First-principles data

With r2SCAN, we obtain for Ag2 Al5 Li1 [R-3m] a D<sub>calc</sub> of 4.60 g/cm3, a decomposition energy ΔE<sub>d</sub> (compound minus competing phases) of 68 meV per atom, a cohesive energy E<sub>c</sub> of 3.20 eV per atom and an electronic DOS g(E<sub>F</sub>) of 0.31 per eV per atom. Calculations on 2H-CuAlO2 [P63/mmc] with r2SCAN yield a D<sub>calc</sub> of 5.14 g/cm3, a decomposition energy ΔE<sub>d</sub> (compound minus competing phases) of -29 meV per atom and a cohesive energy E<sub>c</sub> of 5.58 eV per atom. As measured, CuAlO2 (rhombohedral, R-3m) has a density of 5.104 g/cm³ (X-ray). With r2SCAN, we obtain for La1 Li2 Sb1 Te4 [C2] a D<sub>calc</sub> of 5.16 g/cm3, a decomposition energy ΔE<sub>d</sub> (compound minus competing phases) of 49 meV per atom and a cohesive energy E<sub>c</sub> of 3.37 eV per atom. Calculations on NbReO6 [R3] with vdW-DF-cx yield a D<sub>calc</sub> of 5.86 g/cm3. Calculations on H6 Lu1 Sr1 Tc1 [F-43m] with r2SCAN yield a D<sub>calc</sub> of 6.42 g/cm3, a decomposition energy ΔE<sub>d</sub> (compound minus competing phases) of -29 meV per atom and a cohesive energy E<sub>c</sub> of 3.53 eV per atom. Calculations on Ca1 N2 Ta1 [P4/nmm] with r2SCAN yield a D<sub>calc</sub> of 6.96 g/cm3, a cohesive energy E<sub>c</sub> of 6.09 eV per atom and an electronic DOS g(E<sub>F</sub>) of 0.53 per eV per atom. Calculations on ZrNiZn2 [F-43m] with r2SCAN yield a D<sub>calc</sub> of 7.93 g/cm3, a decomposition energy ΔE<sub>d</sub> (compound minus competing phases) of 49 meV per atom, a cohesive energy E<sub>c</sub> of 3.66 eV per atom and an electronic DOS g(E<sub>F</sub>) of 0.37 per eV per atom. Calculations on Ba2 Ca1 F6 [Immm] with r2SCAN yield a D<sub>calc</sub> of 4.51 g/cm3, a decomposition energy ΔE<sub>d</sub> (compound minus competing phases) of 43 meV per atom and a cohesive energy E<sub>c</sub> of 5.43 eV per atom. With r2SCAN, we obtain for Be1 P2 Si1 [P-4m2] a D<sub>calc</sub> of 2.47 g/cm3, a decomposition energy ΔE<sub>d</sub> (compound minus competing phases) of 8 meV per atom and a cohesive energy E<sub>c</sub> of 4.25 eV per atom. With PBEsol, we obtain for NaCl-type ThC a D<sub>calc</sub> of 10.92 g/cm3 and an electronic DOS g(E<sub>F</sub>) of 0.55 per eV per atom. In experiments on it, the density is 10.67 g/cm³ (NaCl type, X-ray density). With r²SCAN+rVV10, we obtain for rhombohedral Sb<sub>2</sub>Se<sub>3</sub> [R-3m] a D<sub>calc</sub> of 5.87 g/cm3, a decomposition energy ΔE<sub>d</sub> (compound minus competing phases) of 17 meV per atom and a cohesive energy E<sub>c</sub> of 3.01 eV per atom. In experiments on Sb2Se3 (Pnma), the cohesive energy is 2.82 eV per atom (heats of formation). In experiments on Sb2Se3 (orthorhombic, Pnma), the density is 5.81 g/cm³. Calculations on LiBiSe2 [R-3m] with r2SCAN yield a D<sub>calc</sub> of 6.38 g/cm3, a decomposition energy ΔE<sub>d</sub> (compound minus competing phases) of -14 meV per atom and a cohesive energy E<sub>c</sub> of 3.05 eV per atom.